{"compound": "Hf7Zn", "space_group": "Cmm2", "method": "r²SCAN", "volume [Å³/atom]": 21.4}
{"compound": "PtSe", "space_group": "P4/mbm", "method": "HSE", "computed least direct gap [eV]": 1.06}
{"compound": "monoclinic NbBiO₄", "space_group": "C2/c, No. 15", "method": "HSE", "net magnetic moment [μB/atom]": 0.00}
{"compound": "orthorhombic ScCuSrTe₃", "space_group": "Cmcm, No. 63", "method": "HSE", "computed band gap [eV]": 0.91}